TaPt [Pmma, No. 51]; MS0 (remark: doubtful: it includes the strain energy of another functional's geometry); enthalpy of formation -0.71 eV per atom
CrPtNi₃ [C2/m, No. 12], (100) facet, 12.7 Å thick; DFT (r2SCAN); γ_surf 2.24 J/m2
Fe₅Ge [P3̄m1, No. 164], (112̄0) facet, 6.0 Å thick; SevenNet-0 (machine-learned potential); γ_surf 1.69 J/m2
HfTi₂S₆ [C2/m, No. 12]; r2SCAN+D3(BJ); optical absorption threshold at 10 per micron 1.329 eV; optical reflectivity at a wavelength of 589 nm 42.93 %; real part of the complex refractive index at 589 nm 3.630; Im(ñ) at 589 nm 2.001; real part of the complex refractive index at 193 nm 1.697; Im(ñ) at 193 nm 1.615
Co₂Pt₃Ni₄ [C2/m, No. 12], Mn-for-Pt substitution (next to 3 Co, 7 Ni and 2 Pt), substituted fraction x = 1/12; DFT (r2SCAN); cell parameter a 11.02 angstrom; unit-cell parameter b 3.590 angstrom; unit cell dimension c 5.891 angstrom; average nearest-neighbor distance at the 12-coordinate dopant site 2.589 angstrom; per-atom volume change ΔV/V0 -0.372 %
BaMgGe [Pnma, No. 62]; DFT (r2SCAN); enthalpy of formation -0.59 eV per atom
TiMnCrO₆ [P312, No. 149]; DFT (LDA) (remark: not the ground state); magnetization M 0.56 Bohr magnetons per atom
P₄N₃Cl₁₁ [R3, No. 146]; SCAN0; calculated largest energy gap near the Fermi level 5.110 eV; calculated electronic gap between occupied and empty levels 5.110 eV
CsK₂ScP₂O₈ [P3̄m1, No. 164], Ca-for-K substitution, substituted fraction x = 1/4; r2SCAN+D3(BJ)-ATM; substitution energy 1.21 eV
Ca₄AlSn₃ [I4/mcm, No. 140], (101) facet, 13.3 Å thick; BEEF-vdW; work function 3.38 eV
AlSiCN [P3m1, No. 156]; hybrid DFT (HSE06); volume per atom 10.3 Å^3/atom
PdNiGe [P6̄2m, No. 189]; MACE-MPA-0 (machine-learned potential); volume per atom 13.7 Å^3/atom